Computed values

Ga2Si2O7 [C2/m] by RS-DDH → computed band gap 6.80 eV
Cu5WSi4 [P4/mmm] by r2SCAN (remark: doubtful: the cell is unstable against strain in DFT) → elastic constant C11 118.6 GPa, elastic constant C12 198.8 GPa, elastic constant C13 116.4 GPa, elastic constant C33 263.8 GPa, elastic constant C44 32.51 GPa
UFe3B2 [P6/mmm], +3% biaxial strain in the (0001) plane by PBEsol+SOC → density of states within about 0.2 eV of the Fermi level 0.796 states/eV per atom, energy relative to the unstrained cell 28.74 meV/atom, mean in-plane stress, positive in tension 14.28 GPa
C6H9TlF3NO [P21/c] by r²SCAN+D3(BJ) → bulk modulus 13 GPa